DFT results

Formula; Space group; Functional; Remark; Result
R-3m Bi2Te2S(0001) on R-3m MgAl2Se4(0001); -; r2SCAN+rVV10 with HSE06 band edges; this method missed its lab check; conduction band offset of the film with respect to the substrate -1.83 eV
TlBa2SbO6; Fm-3m; HSE06 with spin–orbit coupling; -; thermopower of the undoped material at 600 K assuming DOS-proportional scattering -841 μV/K